Computed values

[GGA-PBE] KHg (space group P-1): calculated E_gap = 0.0 eV; vs expt.: band gap = 0 eV (a metal, no gap)
[rigid-ion Morse (force field)] ordered Mg0.75Zn0.25O (space group Pmm2), -0.75% biaxial strain in the (010) plane: mean atomic volume = 11 Å3/atom
[GGA-PBEsol] ordered InGa0.5Al0.5Se3 (space group R3): E_form = -0.5 eV/atom
[r2SCAN meta-GGA] cubic perovskite HfCaO3, at 8 GPa: conduction-band effective mass = 0.50 m_e